Calculated properties

We ran hybrid DFT (HSE06) on alpha-Zr2N2S and found that its net spin moment is 0.00 μ_B/atom.

When Rb3Cu5O4 (space group P-1) is calculated with DFT (r2SCAN), the net spin moment is 0.00 μ_B/atom.

We ran r2SCAN+U on Ba4Sr4PbFe4Hf2O16Br6 (space group P-4m2, #115) and found that its net spin moment is 0.00 μ_B/atom.

We ran r2SCAN+rVV10 on GaGe2Bi (space group I-42d, #122) and found that its net spin moment is 0.00 μ_B/atom.

We ran DFT (r2SCAN) on V6O7 (space group R-3, #148) and found that its net spin moment is 0.00 μ_B/atom.

When NiTiTe3 (space group R-3, #148) is calculated with DFT (r2SCAN), the net spin moment is 0.03 μ_B/atom.

When Mn4Al3Si5 (space group C2, #5) is calculated with DFT (r2SCAN), the net spin moment is 0.00 μ_B/atom.

We ran r2SCAN+rVV10 on K2(NO3)(N3) (space group Pmn2_1, #31) and found that its net spin moment is 0.00 μ_B/atom.

We ran r2SCAN+rVV10 on Cs3KSe4 (space group Immm) and found that its net spin moment is 0.00 μ_B/atom.

When Th3N4 (space group I-43d) is calculated with r2SCAN+rVV10, the net spin moment is 0.00 μ_B/atom.

We ran DFT (r2SCAN) on CaScTe2 (space group P-3m1, #164) and found that its net spin moment is 0.00 μ_B/atom.

We ran DFT (r2SCAN) on BeGeS2Cl2 (space group I41/a) and found that its net spin moment is 0.00 μ_B/atom.

When FeGa3As4 (space group P-4m2) is calculated with DFT (r2SCAN), the net spin moment is 0.00 μ_B/atom.

When half-Heusler ScPtSb (space group F-43m) is calculated with DFT-PBEsol, the net spin moment is 0.00 μ_B/atom.

We ran r2SCAN+rVV10 on pyrochlore Sc2Ge2O7 and found that its net spin moment is 0.00 μ_B/atom.

When Cs2CdGeS4 (space group Pca2_1, #29) is calculated with r2SCAN+rVV10, the net spin moment is 0.00 μ_B/atom.

We ran DFT (r2SCAN) on IrZnAs (space group C2/m, #12) and found that its net spin moment is 0.00 μ_B/atom.

When PtVO4 (space group Pc, #7) is calculated with r2SCAN+U, the net spin moment is 0.00 μ_B/atom.

We ran r2SCAN+rVV10 on AgZnPSe4 (space group I-4, #82) and found that its net spin moment is 0.00 μ_B/atom.

We ran r2SCAN+rVV10 on ZnCoS2 (space group I-42d, #122) and found that its net spin moment is 0.00 μ_B/atom.

We ran r2SCAN+rVV10 on C2H4B7N7 (space group Pm, #6) and found that its net spin moment is 0.00 μ_B/atom.

We ran DFT-PBEsol on VWTc2 (space group Fm-3m, #225) and found that its net spin moment is 0.00 μ_B/atom.

When FeCo3Ni4 (space group Amm2, #38) is calculated with DFT (r2SCAN), the net spin moment is 1.40 μ_B/atom.

When La4MgAl2SiO12 (space group R-3) is calculated with DFT (r2SCAN), the net spin moment is 0.00 μ_B/atom.